Calculations on As2C2Ti3V in P3m1 with DFT (PBEsol) yield a compression modulus of 190 GPa.
Calculations on hexagonal MoP (shear strain of +2.25% between the [11-20] and [1-100] directions) with PBEsol+DMFT yield a maximum dynamically screened moment of a d shell in the paramagnetic state of 0.000 μB, a largest instantaneous d-electron local moment of 1.715 μB and a quasiparticle mass enhancement factor m*/m_b of 1.090.
Calculations on SbSc2Te in R-3m (lattice fixed to that of Sc2SbSe) with PET-OMat-S (machine-learned potential) yield a wavenumber of the lowest-lying optical phonon at the Brillouin zone centre (negative if imaginary) of 136.4 cm-1.
Calculations on Hf2CoCu in Fm-3m with PET-OMat-S (machine-learned potential) yield a formation energy per atom of -0.25 eV/atom.